{"formula": "reaction Al(iPr-amd)(CH3)* → Al(iPr-amd)* + CH3* on Al-terminated Ni2Al3(10-11)", "case": "iPr-amd: N,N'-diisopropylacetamidinate", "xc": "optB88-vdW//rev-vdW-DF2", "remark": "this method puts whole depositions too far uphill", "energy of reaction with all species adsorbed separately [eV]": 0.37}
{"formula": "CH2CO(ads) → CH2C(ads) + O(ads) on the Ir(100) surface", "xc": "rev-vdW-DF2", "remark": "not checked against measurements", "energy of reaction with all species adsorbed separately [eV]": 0.18}
{"formula": "SiO2 (amorphous, OH coverage 4.1 nm⁻²)", "case": "reaction O-H* + O-B(NMe2)2* → (O)2B(NMe2)* + HNMe2 (later ligand exchange; following O-H* + B(NMe2)3 → O-B(NMe2)2* + HNMe2; the grafted B is bonded to one O of the surface), lateral cell size 1.45 nm²", "xc": "rev-vdW-DF2//r2SCAN+rVV10", "remark": "not checked against measurements; one patch of a glass that a learned potential made", "energy of reaction including desorption of the gaseous product [eV]": 0.28, "ΔE_rxn,sep at the best site found [eV]": 0.23, "energy of reaction to the adsorbed products, without desorption [eV]": -0.25, "E_des of the gas-phase product [eV]": 0.53}
{"formula": "the reaction SiI3N(C(CH3)(NCH(CH3)2))(CH(CH3)2)* → SiI2N(C(CH3)(NCH(CH3)2))(CH(CH3)2)* + I* on Ni/Si-terminated NiSi(010) (axes b < a < c)", "xc": "r2SCAN+rVV10//rev-vdW-DF2", "remark": "not checked against measurements; the surface itself rearranges; a lower, chelated state may have been missed", "energy of reaction with all species adsorbed separately [eV]": -2.67}
{"formula": "CHC(C)NCCHN(ads) → CHC(C)N(ads) + CCHN(ads) on mixed-terminated (Co/Si) CoSi2(110)", "xc": "RPBE//rev-vdW-DF2", "remark": "not checked against measurements", "energy of reaction with all species adsorbed separately [eV]": -1.08}
{"formula": "Si0.5Ge0.5(100)-(2×1):H (one H per dimer atom)", "case": "etch step H(g) → H (on the site's neighbour Ge), with the surface's Ge-Ge parted (the first reaction of H• near the Ge-Ge back bond of (*Ge)(*Si)(*SiH)GeH), near the site: one Ge that starts bonded to Si at 2.38, Ge at 2.44, Ge at 2.44 and Ge at 2.46 Å, 1.22 nm² cell", "xc": "HSE06-D3(BJ)//r2SCAN+rVV10 with a ωB97M-V cluster correction", "remark": "not checked against measurements; one random arrangement of the alloy", "ΔE_rxn from isolated reactants to product [eV]": -1.01}
{"formula": "bromine loss from adsorbed SiBrN(CH3)2 (SiBrN(CH3)2* → SiN(CH3)2* + Br*) on the Si/Ti-terminated C54-TiSi2(131) slab with bulk axes a < b < c", "xc": "optB88-vdW//rev-vdW-DF2", "remark": "not checked against measurements; a pose with a barely broken bond is lower", "energy of reaction with all species adsorbed separately [eV]": -1.25}
{"formula": "surface reaction hfac(ads) + H2O(ads) → Hhfac(ads) + OH(ads) on Rh(100)", "case": "Hhfac: hexafluoroacetylacetone (enol), hfac: hexafluoroacetylacetonate", "xc": "rev-vdW-DF2", "remark": "not checked against measurements", "energy of reaction with all species adsorbed separately [eV]": -0.32}
{"formula": "chlorinated m-HfO2(-111) with 9.2 Cl/nm²", "case": "ligand transfer Cl* + HI → I* + HCl, which hands I to a top Hf atom (originally bonded to 4 O and 3 Cl), A = 1.31 nm² per surface cell", "xc": "RPBE//r2SCAN+rVV10", "remark": "not checked against measurements; a far lower form of the product probably exists; includes the strain of a crowded layer; the product has a lower form", "reaction energy from the separated reactants to the separated products [eV]": 1.36, "desorption energy of the volatile product [eV]": -0.11}
{"formula": "decomposition of adsorbed Mo(CH2CHCHCH2)2(CH2CHCHCH) to adsorbed Mo(CH2CHCHCH2)2 and adsorbed CH2CHCHCH on the Mo(110) surface", "xc": "RPBE//rev-vdW-DF2", "remark": "this method puts whole depositions too far uphill", "energy of reaction with all species adsorbed separately [eV]": -0.04}
{"formula": "a-GeSe2", "case": "reaction Se-Se + H2 → Se-H + H-Se of one molecule with one Se-Se bond, minimum from a search over such bonds", "xc": "PBE0-D3(BJ) on r2SCAN+rVV10 geometries", "remark": "the same calculation in r2SCAN+rVV10 missed its lab check on reaction energies; a learned potential made the glass", "reaction energy relative to the gas-phase molecule and the pristine glass (negative = exothermic) [eV]": -0.41}
{"formula": "hydrogen-terminated Ge(001)-2×1 surface", "case": "reaction Cl(g) + H* → HCl(g) (abstraction by a radical) at a surface Ge atom, lateral cell area of 2.56 nm²", "xc": "r2SCAN+rVV10", "remark": "not checked against measurements; the path is probably at a poor site", "reaction energy from separated reactants to separated products [eV]": -1.43, "ΔE_rxn from the separated reactants to the adsorbed products, prior to desorption [eV]": -1.67, "desorption energy of the gas-phase product [eV]": 0.24}
{"formula": "clean tantalum (110) surface", "case": "reaction C5H5* → C5H4* + H* (ligand's decomposition on a metal; following CpH → C5H5* + H), lateral cell area of 1.23 nm²", "xc": "rev-vdW-DF2//r2SCAN+rVV10", "remark": "not checked against measurements", "Δ_rE [eV]": -0.43, "reaction energy into the product at the optimal site identified [eV]": -0.71}
{"formula": "reaction Hf(HN(CH3)2)CpN* → HfCpN* + HN(CH3)2* on Hf/N-terminated HfN(100)", "xc": "optB88-vdW//rev-vdW-DF2", "remark": "this method puts whole depositions too far uphill", "energy of reaction with all species adsorbed separately [eV]": -0.37}
{"formula": "a-Al3O3N", "case": "reaction Al-O + HCl → Al-Cl + H-O of one molecule with one Al-O bond, 3 typical bonds, averaged", "xc": "r2SCAN on r2SCAN+rVV10 geometries", "remark": "the same calculation in r2SCAN+rVV10 missed its lab check on reaction energies; a learned potential made the glass; the search is unsure in glasses with a metal; many such bonds gave no path; at some sites the attacked bond doesn't fully break", "reaction energy relative to the gas-phase molecule and the pristine glass (negative = exothermic) [eV]": 2.88}
{"formula": "a-Nb2O5", "case": "reaction Nb-O + CH3OH → Nb-OCH3 + H-O of one molecule with one Nb-O bond, breaking one 2.05 Å bond, chosen for its low saddle-point energy, between an attacked Nb with 6 O ligands and a leaving O linking 2 Nb at an angle of 135°", "xc": "r2SCAN on r2SCAN+rVV10 geometries", "remark": "the same calculation in r2SCAN+rVV10 missed its lab check on reaction energies; a learned potential made the glass; the search is unsure in glasses with a metal; the attacked bond doesn't fully break", "reaction energy relative to the gas-phase molecule and the pristine glass (negative = exothermic) [eV]": 0.29}
{"formula": "Al(N(CH3)2)2(ads) + ZrCl4(ads) → Al(N(CH3)2)2Cl(ads) + ZrCl3(ads) on Al-terminated D0₂₃-ZrAl3(110)", "xc": "RPBE//rev-vdW-DF2", "remark": "this method puts whole depositions too far uphill", "energy of reaction with all species adsorbed separately [eV]": 0.44}
{"formula": "Si28B6P4O75 model of BPSG with three B and two P for every 14 Si", "case": "reaction P=O + HCl → P(Cl)-OH of one molecule with one P=O bond, at a representative 1.45 Å P=O bond, attack at the P of the PO₄ unit with bonds of 1.45, 1.56, 1.56 and 1.58 Å, double-bond O linked to 1 P", "xc": "r2SCAN on r2SCAN+rVV10 geometries", "remark": "the same calculation in r2SCAN+rVV10 missed its lab check on reaction energies; the glass is a bond-switching model; includes a lasting rearrangement of the glass", "reaction energy relative to the gas-phase molecule and the pristine glass (negative = exothermic) [eV]": 0.92}
{"formula": "reaction Al(Me-amd)Cl* → AlCl* + Me-amd* on Al/Cu-terminated η2-CuAl(001) (axes b < c < a)", "case": "Me-amd: N,N'-dimethylacetamidinate", "xc": "RPBE//rev-vdW-DF2", "remark": "this method puts whole depositions too far uphill", "energy of reaction with all species adsorbed separately [eV]": 0.23}
{"formula": "the reaction AlCl3* + CuCl* → AlCl4* + Cu* on Al/Cu-terminated θ-CuAl2(101)", "xc": "optB88-vdW//rev-vdW-DF2", "remark": "this method puts whole depositions too far uphill", "energy of reaction with all species adsorbed separately [eV]": 0.33}
{"formula": "OC(O)CHC(O)O(ads) → OC(O)CC(O)O(ads) + H(ads) on the Pt(111) surface", "xc": "r2SCAN+rVV10//rev-vdW-DF2", "remark": "not checked against measurements", "energy of reaction with all species adsorbed separately [eV]": 0.14}
{"formula": "splitting of surface-bound AlH(CH3)2 into surface-bound Al(CH3)2 and H on the Al/Ir-terminated (110) face of IrAl already carrying 2.9 CH2CHCH2 adsorbates per square nanometer", "case": "lateral cell area: 1.02 nm²", "xc": "optB88-vdW//rev-vdW-DF2", "remark": "this method puts whole depositions too far uphill", "energy of reaction with all species adsorbed separately [eV]": -0.07}
{"formula": "a-ZrO2", "case": "reaction Zr-O + HBr → Zr-Br + H-O of one molecule with one Zr-O bond, for one 2.01 Å Zr–O bond selected for low product energy, attacked Zr coordinated by 7 O, leaving O by 2 Zr, Zr–O–Zr angle 146°", "xc": "PBE0-D3(BJ) on r2SCAN+rVV10 geometries", "remark": "the same calculation in r2SCAN+rVV10 missed its lab check on reaction energies; a learned potential made the glass; other bonds change too; the search is unsure in glasses with a metal; the molecule falls apart with no barrier; the attacked bond doesn't fully break", "reaction energy relative to the gas-phase molecule and the pristine glass (negative = exothermic) [eV]": -0.74}
{"formula": "reaction Sc(Me-amd)3* + H* → Sc(Me-amd)2* + HMe-amd* on Sc/Si-terminated ScSi(010) (axes c < a < b)", "case": "HMe-amd: N,N'-dimethylacetamidine, Me-amd: N,N'-dimethylacetamidinate", "xc": "RPBE//rev-vdW-DF2", "remark": "this method puts whole depositions too far uphill", "energy of reaction with all species adsorbed separately [eV]": 0.28}
{"formula": "otherwise bare Ge(001)-(2×1)", "case": "reaction H* + Br* → HBr(g) (recombinative desorption) at neighbouring atoms of two dimers in one row (Ge-H and Sn-Br), lateral cell area of 2.56 nm²", "xc": "r2SCAN+rVV10", "remark": "not checked against measurements", "energy change of reaction, final state = separated products [eV]": 1.87}
{"formula": "β-Si3N4(0001) slab with 6.0 NH2 and 6.0 NH surface sites per nm²", "case": "reaction Ta-N-H* + TiCl4 → Ta-N-TiCl3* + HCl (next cycle's ligand exchange; following N-H* + TaCl5 → N-TaCl4* + HCl and then N-TaCl4* + NH3 → N-TaCl3(NH2)* + HCl and then N-TaCl3(NH2)* + NH3 → N-TaCl2(NH2)2* + HCl and then N-TaCl2(NH2)2* + NH3 → N-TaCl(NH2)3* + HCl and then N-TaCl(NH2)3* + NH3 → N-Ta(NH2)4* + HCl; the grafted Ta is bonded to one NH of the surface), lateral cell size 1.50 nm²", "xc": "HSE06-D3(BJ)//r2SCAN+rVV10 with a ωB97M-V cluster correction", "remark": "not checked against measurements", "reaction energy from separated reactants to separated products [eV]": -0.71, "energy of the adsorbed products relative to the separated reactants, prior to desorption [eV]": -0.99, "E_des of the gas-phase product [eV]": 0.28}
{"formula": "surface reaction NH3* → NH2* + H* over Ru(0001) at a Me-amd coverage of 3.1 per nm²", "case": "1.59 nm² cell, Me-amd: N,N'-dimethylacetamidinate", "xc": "RPBE//rev-vdW-DF2", "remark": "not checked against measurements", "energy of reaction with all species adsorbed separately [eV]": -0.53}
{"formula": "a-La2O3", "case": "reaction La-O + CH3OH → La-OCH3 + H-O of one molecule with one La-O bond, one reaction site selected for a low transition state, bond length 2.36 Å, 6 O on the attacked La, 4 La on the leaving O, angles to that bond at O of 98°, 102° and 103°", "xc": "r2SCAN on r2SCAN+rVV10 geometries", "remark": "the same calculation in r2SCAN+rVV10 missed its lab check on reaction energies; a learned potential made the glass; other bonds change too; the search is unsure in glasses with a metal; the molecule falls apart with no barrier; the attacked bond doesn't fully break", "reaction energy relative to the gas-phase molecule and the pristine glass (negative = exothermic) [eV]": -0.53}
{"formula": "surface reaction Ti(CH3)Cl3* + H* ⟶ Ti(CH3)Cl2* + HCl* on the Si/Ti-terminated Ti5Si3(0001) slab", "xc": "RPBE//rev-vdW-DF2", "remark": "this method puts whole depositions too far uphill; the program warned about an electronic state", "energy of reaction with all species adsorbed separately [eV]": 1.70}
{"formula": "a-Zr2Al2O7", "case": "reaction Zr-O + NH3 → Zr-NH2 + H-O of one molecule with one Zr-O bond, minimum from a search over such bonds", "xc": "PBE0-D3(BJ) on r2SCAN+rVV10 geometries", "remark": "the same calculation in r2SCAN+rVV10 missed its lab check on reaction energies; a learned potential made the glass; the search is unsure in glasses with a metal; the attacked bond doesn't fully break", "reaction energy relative to the gas-phase molecule and the pristine glass (negative = exothermic) [eV]": 0.47}
{"formula": "the reaction SiH3CH3* → SiH2CH3* + H* on Ni-terminated δ-Ni2Si(100) (axes b < a < c) precovered with 7.6 CH3 per nm²", "case": "1.05 nm² cell", "xc": "optB88-vdW//rev-vdW-DF2", "remark": "not checked against measurements; the surface itself rearranges; the layer rearranges into a higher form than its reference, and a lower one may exist; the search may have missed a lower arrangement of the layer", "energy of reaction with all species adsorbed separately [eV]": 0.19}
{"formula": "reaction Si3H8* → SiH3SiH2SiH2* + H* on Si-terminated IrSi(011) (axes b < a < c) precovered with 2.5 CH2CHCH2 per nm²", "case": "lateral cell area: 1.57 nm²", "xc": "r2SCAN+rVV10//rev-vdW-DF2", "remark": "not checked against measurements; it may split as it lands; the layer rearranges into a higher form than its reference, and a lower one may exist; an adsorbate has partly split; an adsorbed state may be short-lived", "energy of reaction with all species adsorbed separately [eV]": -1.80}